Calculated properties

| Compound | Symmetry | Method | Room-temperature resistivity [μΩ·cm] |
|---|---|---|---|
| NbPdGa | I4mm | r²SCAN | 15 |